Computed values

* bilayer of GaSe-type GaInSe2 (Se-Ga-In-Se from the bottom) on ZrSe2 in AbC CbbC stacking, sites lettered from the bottom, anions in capitals, strained to a common lattice: HSE06-D3(BJ) on r2SCAN+rVV10 geometries (remark: not checked against measurements) electrostatic potential step (vacuum above minus below) -185.3 mV
* bilayer of GaSe-type GaInS2 (S-Ga-In-S from the bottom) on SnSe2 in AbC AbbA stacking, sites lettered from the bottom, anions in capitals, strained to a common lattice: optB86b-vdW (remark: not checked against measurements) electrostatic potential step (vacuum above minus below) -268.5 mV, interlayer shear mode of rigid layers 16.3 cm-1, interlayer breathing mode of rigid layers 26.7 cm-1
* bilayer of GaSe-type Ga2SSe (Se-Ga-Ga-S from the bottom) on HfS2 in AbC BaaB stacking, sites lettered from the bottom, anions in capitals, strained to a common lattice: optB86b-vdW (remark: not checked against measurements) electrostatic potential step (vacuum above minus below) -267.7 mV, interlayer shear mode of rigid layers 11.1 cm-1, interlayer breathing mode of rigid layers 28.3 cm-1
* parallel bilayer of GaSe-type GaTe in AbbA BccB stacking, sites lettered from the bottom, anions in capitals: optB86b-vdW (remark: not checked against measurements) electrostatic potential step (vacuum above minus below) -50.3 mV, interlayer shear mode of rigid layers 13.0 cm-1, interlayer breathing mode of rigid layers 21.7 cm-1, mean electrostatic potential at the upper layer's atoms minus the lower's -52.0 mV
* 1L MgBr2 on 1L ZrSe2 with parallel alignment and AbC-AbC stacking order, sites lettered from the bottom, anions in capitals, strained to a common lattice: rev-vdW-DF2 (remark: not checked against measurements) electrostatic potential step (vacuum above minus below) 146.7 mV, interlayer shear mode of rigid layers 16.0 cm-1, interlayer breathing mode of rigid layers 31.6 cm-1
* bilayer of GaSe-type GaInSe2 (Se-Ga-In-Se from the bottom) on SnSe2 midway between AbC AccA and AbC BaaB stacking, sites lettered from the bottom, anions in capitals, strained to a common lattice: optB86b-vdW (remark: not checked against measurements) electrostatic potential step (vacuum above minus below) -149.9 mV
* parallel bilayer of H-WTe2 on ZrS2 midway between AbC AbA and AbC BcB stacking, sites lettered from the bottom, anions in capitals, strained to a common lattice: optB86b-vdW (remark: not checked against measurements; rough, as the gap is nearly or fully closed) electrostatic potential step (vacuum above minus below) 620.7 mV
* bilayer of HfSSe (S-Hf-Se from the bottom) on HfSe2 in AbC CaB stacking, sites lettered from the bottom, anions in capitals, strained to a common lattice: optB86b-vdW (remark: not checked against measurements) electrostatic potential step (vacuum above minus below) -30.6 mV
* a bilayer of MoSSe (Se-Mo-S from the bottom) on MoSSe (S-Mo-Se from the bottom) in AbA BcB stacking, under a vertical pressure of 2 GPa, sites lettered from the bottom, anions in capitals: HSE06-D3(BJ) on r2SCAN+rVV10 geometries (remark: not checked against measurements) electrostatic potential step (vacuum above minus below) -57.5 mV
* bilayer of SnSSe (S-Sn-Se from the bottom) on SnSSe (Se-Sn-S from the bottom) in AcB CaB stacking, sites lettered from the bottom, anions in capitals: rev-vdW-DF2 (remark: not checked against measurements) electrostatic potential step (vacuum above minus below) -37.5 mV, interlayer shear mode of rigid layers 19.7 cm-1, interlayer breathing mode of rigid layers 29.5 cm-1, mean electrostatic potential at the upper layer's atoms minus the lower's -40.4 mV
* antiparallel bilayer of CdI2-type ZnBr2 on HfSe2 midway between AbC AcB and AbC BaC stacking, sites lettered from the bottom, anions in capitals, strained to a common lattice: optB86b-vdW (remark: not checked against measurements) electrostatic potential step (vacuum above minus below) 91.7 mV
* AbC/AcB structure of antiparallel (AP) bilayer CdBr2, sites lettered from the bottom, anions in capitals: r2SCAN+rVV10 (remark: not checked against measurements) electrostatic potential step (vacuum above minus below) -6.1 mV, mean electrostatic potential at the upper layer's atoms minus the lower's -4.2 mV, electron transfer from the lower layer to the upper -0.01 ×10¹² cm⁻²